Calculated properties

## adsorbate-free Pt(111), reaction Cl* + H* → HCl (ligand's removal by adsorbed hydrogen; following HCl → Cl* + H*), 1.07 nm² surface cell
RPBE//r2SCAN+rVV10 results
remark: not checked against measurements; its electronic state is in doubt
overall reaction energy, products separated: 0.15 eV
ΔE(ads. products), pre-desorption reaction energy: 0.35 eV
desorption energy of the gaseous product: -0.20 eV

## quartz (silica) (P3₂21, #154), complex of Hf replacing Si and a F interstitial, M_tot = 0 μ_B at q = +1, M_tot = 1 μ_B at q = 0, metastable state at q = +1
r2SCAN + one-dimensional multiphonon theory with HSE06 coupling results
remark: the same atoms are lower as another defect; one vibration describes it poorly; one charge would lose its carrier to a band; from an extrapolated curve; other routes probably dominate; such values missed their lab check badly, and real capture can be far faster
electron capture cross section by direct multiphonon emission at 300 K for the defect in charge state +1: 3.4e-24 cm²

## cubic BN (F-43m) with Ge at 1.56% of the B positions and a dopant density of 1.3 × 10²¹ /cm³, neutral dopants in a periodic supercell, undoped r2SCAN lattice parameters, without SOC
TASK on r2SCAN geometries results
remark: the same calculation in HSE06 missed its lab check
optical mass m_opt of the unperturbed host bands filled to the same electron concentration: 0.397 m_e
unscreened plasma energy E_p for an equal density of conduction electrons in the frozen band structure of the undoped crystal: 2.15 eV

## monoclinic hafnium oxide, complex of Al replacing Hf and S replacing O, ground-state structure at each charge state q
HSE06 results
remark: its two charges lie on unlike sites or axes; not checked against measurements
(3+/-) level relative to the valence band maximum: 2.39 eV
dε(+3/-1)/dP, referenced to the VBM: 12 meV/GPa
linear pressure coefficient of E_CBM − ε(+3/-1): -12 meV/GPa

## ruthenium (Fm3̄m, #225), pure shear stress on the (111) plane in the [112̄] direction
r²SCAN results
normal strain ε_n across the shear plane at γ = 1.4%: 0.0 %
normal strain ε_n across the shear plane at γ = 3.5%: 0.1 %
normal strain ε_n across the shear plane at γ = 7%: 0.2 %

## ligand-exchange pathway from ReF₆ + AlH₃ to ReHF₅ + AlH₂F in the gas phase
transition-state theory with Eckart tunneling on CCSD(T)//ωB97X-D3(BJ) results
remark: not checked against measurements; overstated, as the saddle lies below the reactants; strong spin-orbit coupling is left out; its basis overbinds saddles with such heavy atoms, so the barrier is probably too low
log10(k_∞/cm³ molecule⁻¹ s⁻¹) at 100 °C: -13.3
log10(k_∞/cm³ molecule⁻¹ s⁻¹) at 200 °C: -13.3
log10(k_∞/cm³ molecule⁻¹ s⁻¹) at 300 °C: -13.3
log10(k_∞/cm³ molecule⁻¹ s⁻¹) at 400 °C: -13.3

## (2×1) Si(100) with one chlorine atom chemisorbed on each atom of the surface dimers, etch step (*Si)2(*SiCl)SnCl → the surface without it + SnCl2(g) (SnCl2 leaving, with its neighbour's Cl; Sn in place of the reacting Si atom), 1.18 nm² surface cell
HSE06-D3(BJ)//r2SCAN+rVV10 results
remark: r2SCAN+rVV10 missed its lab check on barriers; a structure isn't fully relaxed; for the first to leave a perfect terrace; the saddle may be that of another motion
activation barrier: 4.11 eV
activation barrier in the backward direction from an intermediate: 0.42 eV

## the gas-phase ligand exchange Ir(Me-amd)(CO)2 + SiH2Cl2 → IrCl(CO)2 + SiH2ClN(C(CH3)(NCH3))(CH3), Me-amd: N,N'-dimethylacetamidinate
transition-state theory with Eckart tunneling on PBE0-D3(BJ)//ωB97X-D3(BJ) results
remark: not checked against measurements
log10(k_∞/cm³ molecule⁻¹ s⁻¹) at 100 °C: -22.8
log10(k_∞/cm³ molecule⁻¹ s⁻¹) at 200 °C: -21.5
log10(k_∞/cm³ molecule⁻¹ s⁻¹) at 300 °C: -20.6
log10(k_∞/cm³ molecule⁻¹ s⁻¹) at 400 °C: -19.9

## hafnium silicate (I4₁/amd, #141), complex of P replacing Si and an O-site vacancy, charge 0, spin 1/2, about Cs symmetry, nucleus: Si with 4 O at 1.62 to 1.63 Å, 3.59 Å from the atom with the most spin
DD-PBE0 on HSE06 geometries results
remark: this charge is never the stable one; the isotropic part lacks core polarization
isotropic hyperfine interaction with the ²⁹Si nucleus: -39.0 MHz
²⁹Si anisotropic hyperfine parameter b (with A∥ = a + 2b): -1.13 MHz

## one He atom on free-standing h-BN monolayer with a V_2 divacancy, saddle-point configuration for penetration
r2SCAN+rVV10 results
out-of-plane distance from the sheet's midplane: 0.00 angstrom
distance to the centre of the defect measured parallel to the sheet: 0.58 angstrom
net atomic charge of He from Bader analysis: -0.02 e
minimum He(guest)–N(sheet) distance: 1.92 angstrom
minimum He(guest)–B(sheet) distance: 2.32 angstrom
Δr_N, mean in-plane displacement of the nearest N atoms away from the guest: 0.43 angstrom

## the aqueous conversion of [Mg(C3H2O4)(OH)(H2O)3]⁻ (octahedral, singlet, ligand bound by 2 carboxyl O) to [Mg(C3H2O4)(OH)(H2O)4]⁻ (octahedral, singlet, ligand bound by 1 carboxyl O), balanced by liquid water; ligand, in any protonation state: malonate
ωB97M-V/SMD//B3LYP-D4 with no outer waters results
remark: not checked against measurements
standard Gibbs energy change at 25 °C: 17.3 kJ/mol

## clean (100) facet of ZrN, ordered monolayer of the amine C4H11N (R-NH2 → RNH2*, R = butyl)
BEEF-vdW on rev-vdW-DF2 geometries results
remark: this kind of calculation missed its lab check
most favourable monolayer density in terms of energy per molecule (of 3.18, 3.82 and 4.77): 3.18 molecules/nm²